DFT results

## Sc4ZrPt5 (No. 123)
DFT (r2SCAN) results
L*: 80
CIELAB a*: -7
yellowness (b*): 43
CIELAB chroma: 44

## CaAu9Bi2 (No. 194)
DFT (r2SCAN) results
density of states at the Fermi energy: 0.31 per eV per atom

## Am4O4S3 (No. 38)
hybrid DFT (HSE06) results
computed band gap: 1.57 eV

## Ba4NpZr3O12 (No. 229)
r2SCAN+U results
ΔE_hull: 22 meV per atom
D_calc: 6.70 g/cm³

## NiTe2Se2 (No. 12)
hybrid DFT (HSE06) results
computed band gap: 0.00 eV

## Rb3ScAs2 (No. 72)
r2SCAN+rVV10 results
average Bader volume of Rb: 32.5 Å³
average Bader volume of Sc: 13.0 Å³
average Bader volume of As: 52.0 Å³

## YSc2Cu (No. 63)
DFT (r2SCAN) results
largest local spin moment inside an integration sphere: 0.13 μB

## Ti2Pd2Cu2InAl (No. 115)
DFT (r2SCAN) results
absorptive part of the interband relative permittivity at 0.5 eV: 20
absorptive part of the interband relative permittivity at 0.75 eV: 31
absorptive part of the interband relative permittivity at 1 eV: 44
absorptive part of the interband relative permittivity at 1.25 eV: 31
absorptive part of the interband relative permittivity at 1.5 eV: 21
absorptive part of the interband relative permittivity at 2 eV: 14

## La3Ir2In4 (P-6)
DFT (r2SCAN) results
density of states at the Fermi level with spin-orbit coupling: 0.55 per eV per atom

## FeRh5Ir6 (Immm)
DFT (r2SCAN) results
formation energy: -0.04 eV/atom

## Sr2Ir3ZnSi4 (P-4m2)
DFT (r2SCAN) results
density of states at the Fermi energy: 0.56 per eV per atom

## Na3LiTi2Se6 (No. 12)
DFT (r2SCAN) results
ΔE_hull: 0.0 meV per atom
crystal binding energy relative to isolated atoms: 3.80 eV/atom
D_calc: 4.14 g/cm³

## BaPt2ZnAl (No. 119)
DFT (r2SCAN) results
plasma energy ħω_p: 5.00 eV
v_F,rms: 6.86 ×10⁵ m/s
ρλ: 14.3 ×10⁻¹⁶ Ω m²
minimum plasma energy ħω_p: 4.61 eV
ω_p,max: 5.19 eV
product of resistivity and electron mean free path along the most favourable axis: 12.8 ×10⁻¹⁶ Ω m²

## V2Au3 (P4/nmm)
DFT (r2SCAN) results
real part of the relative permittivity at 633 nm: 8.3
imaginary permittivity ε″ at 633 nm: 20

## RbCaSbBr6 (P312)
r2SCAN + SOC results
spin-splitting energy ΔE (VB): 32 meV
conduction-electron spin splitting: 330 meV

## EuReN3 (No. 15)
DFT (r2SCAN) results
ΔE to next VB (same spin): 0.00 eV

## Sc5Sn2 (No. 15)
DFT (r2SCAN) results
Curie–Weiss θ: 176 K

## ZrTa4S8 (No. 194)
DFT (r2SCAN) results
L*: 67
CIELAB a*: -2
yellowness (b*): 3
CIELAB chroma: 4

## EuMgCdTl (No. 216)
DFT (r2SCAN) results
density of states at the Fermi energy: 0.40 per eV per atom

## MgZr3O (No. 221)
DFT (r2SCAN) results
C11: 140 GPa
C12: 115 GPa
C44: 37.5 GPa

## C6H5O2N (No. 2)
r2SCAN+rVV10 results
m*_h (4° off [111]): 1.9 m₀
m*_h (16° off [1−10]): 6.8 m₀
m*_h (5° off [11−1]): 29 m₀

## LaIr4Ga6 (No. 187)
DFT (r2SCAN) results
L*: 81
CIELAB a*: 0.00
yellowness (b*): 5
CIELAB chroma: 5

## Pd2SnS3 (P-3m1)
DFT (r2SCAN) results
net magnetization: 0.059 T
spin polarization at the Fermi level: -13 %

## Pd3CuBe2 (No. 123)
DFT (r2SCAN) results
average Bader volume of Pd: 18.3 Å³
average Bader volume of Cu: 11.3 Å³
average Bader volume of Be: 2.4 Å³